With PBEsol+D3, we obtain for HgMgSTe<sub>3</sub>Zn<sub>2</sub> (space group Amm2, #38) a ΔH<sub>mix</sub> relative to MgZn<sub>3</sub>STe<sub>3</sub> (Amm2) and MgHg<sub>3</sub>STe<sub>3</sub> (Amm2) of -12.79 meV atom⁻¹.